DFT results

Ti3Si5C8 (P-4) by LDA → mean atomic volume 11 A^3/atom